Simulation summary

| formula | system | theory | remark | solute segregation energy, referenced to a substitutional site in bulk NiSi (negative values favour segregation) [eV] |
|---|---|---|---|---|
| Ti-for-Ni substitution at the (011) twin interface in MnP-type NiSi | Ni-site substitution, d = 3.1 Å from the GB plane, GB area per solute 0.66 nm² | r2SCAN meta-GGA | not checked against measurements | 0.09 |